Computed values

Pt2GeSi, (100) film, about 8 Å thick ({110} on the underlying tetragonal axes), with Ti for the outermost Ge / DFT (r2SCAN) / calculated band-gap energy: 0.00 eV
FeAl, (110) film, roughly 8 Å in thickness, outermost Al sites occupied by Ti / RPBE (remark: doubtful) / WF: 4.30 eV